{"compound": "AsBrSn2", "space_group": "Pmn2_1, no. 31", "method": "DFT (LDA)", "remark": "doubtful: the gap is so narrow that the bands may be inverted", "conduction-band effective mass [mₑ]": 0.21}
{"compound": "Al2PAs", "space_group": "R3m", "system": "neutral P vacancy, under +1.2% of biaxial strain in the (0001) plane ({111} on the underlying cubic axes), 28-atom cell, from the pure elements", "method": "MACE-MPA-0 (machine-learned potential)", "formation energy E_f [eV]": 3.7}
{"compound": "CaPd2Ge2", "space_group": "I4/mmm", "system": "Pb substituting for Ge, 1 in 10", "method": "DFT-r2SCAN", "density of states within about 0.4 eV of the Fermi energy [states/eV per atom]": 0.433}
{"compound": "ζ-C3Nb4", "method": "PET-OMat-S (machine-learned potential)", "enthalpy of formation [eV atom⁻¹]": -0.5}
{"compound": "TaSe2", "space_group": "P63/mmc", "system": "sheet, 1 layer", "method": "PBE+D3(BJ)", "density of states within about 0.2 eV of the Fermi energy [states/eV per atom]": 0.805}
{"compound": "CoRu(001) surface", "space_group": "Cmcm, no. 63", "system": "7.8 Å slab", "method": "DFT-PBEsol", "surface energy γ [J/m²]": 3.1}
{"compound": "S2Se2SnZr", "system": "Cl_Se in a sheet, 25% Cl-doped", "method": "DFT-PBE", "remark": "doubtful: the k-mesh, or the interpolation on it, may be too coarse", "WF [eV]": 5.4}
{"compound": "Au4BiPb", "space_group": "F-43m, no. 216", "system": "Pb_i⁰, 24-atom supercell, referenced to the pure elements", "method": "MACE-MPA-0 (machine-learned potential)", "formation energy E_f [eV]": 1.9}
{"compound": "In3AsSb2", "space_group": "I-4m2", "system": "(100) surface, 9.1 Å film", "method": "DFT (LDA)", "calculated minimum direct band gap [eV]": 0.542}
{"compound": "GePt2Si", "space_group": "Pmn2_1, no. 31", "method": "PET-OMat-S (machine-learned potential)", "remark": "without LO-TO splitting", "maximum zone-center phonon frequency (no LO-TO splitting) [cm^-1]": 384}
{"compound": "Au2CuIn3Ni6", "space_group": "Pmm2, no. 25", "method": "PET-OMat-S (machine-learned potential)", "K_0 [GPa]": 118}
{"compound": "TaAsP", "space_group": "C2/m", "system": "(100) surface, 11.9 Å film", "method": "DFT-PBEsol", "calculated band gap E_g [eV]": 0.0}